First-principles data

PBE+D3(BJ) run on niobium disulphide (R-3m, no. 166), free-standing 2D crystal, 4-layer finished: near-Fermi-level density of states (DOS, window half-width ≈ 0.2 eV) = 0.570 states/eV per atom
PET-MAD-S 1.6 (machine-learned potential) run on ThRu₃B₂ (thorium ruthenium boride) (P6/mmm, no. 191) finished: bulk modulus = 224 GPa
r2SCAN+rVV10 run on BaFeCoAs₂ (barium iron cobalt arsenide) (I-4m2, no. 119), iron-site molybdenum (MoFe), 1/5 substitution (remark: doubtful: the average over energy may be far from the value at the Fermi level itself, and can even change the other way) finished: near-Fermi-level density of states (DOS, window half-width ≈ 0.4 eV) = 0.595 states/eV per atom
DFT-PBEsol run on TaInSe2 (P-6m2) finished: mean atomic volume = 22.9 Å^3/atom
DFT-PBEsol run on Ni₂GeSi (Pmc2₁, no. 26), (010) surface plane, thickness t = 5.8 Å finished: vacuum work function = 4.43 eV
DFT (LDA) run on CdZn5S3Te3 (P3m1), neutral Zn vacancy (site 5 of 5), 36-atom cell (remark: doubtful) finished: total spin magnetic moment of the cell = 0.162 Bohr magnetons, maximum spin magnetic moment on a single atom = 0.021 Bohr magnetons
revPBE+D3(BJ) run on Bi2Te3 (R-3m), sheet, 2 layers finished: calculated smallest valence-to-conduction band gap at the same k-point = 0.663 eV [experiment: bulk Bi2Te3 (R-3m): smallest direct gap 0.18 eV]
PET-MAD-S 1.6 (machine-learned potential) run on InGa₂AlSb₄ (indium gallium aluminum antimonide) (Ima2, no. 46) finished: ΔHf = -0.23 eV/atom
HSE06@PBE run on MgZnO2, (11-20) film, about 8 Å thick ({110} on the underlying cubic axes), with Hg for the outermost Zn finished: electron affinity (EA) = 2.99 eV
PW91 run on Pd-Ni-Ag-In compound PdNiAgIn₂ (P3m1, no. 156) (remark: doubtful: it includes the strain energy of another functional's geometry) finished: ΔHf = -0.14 eV/atom
DFT-PBEsol run on strontium titanium oxide (P4/mmm, no. 123), biaxially strained by +1.5% in the (001) plane finished: length of lattice vector a = 3.954 Å, c-axis length = 3.856 Å
DFT (LDA) run on aluminium antimonide (F-43m, no. 216), neutral missing antimony atom (VSb), periodic cell with 32 atoms (remark: doubtful) finished: total spin magnetic moment of the cell = 0.000 Bohr magnetons, maximum spin magnetic moment on a single atom = 0.000 Bohr magnetons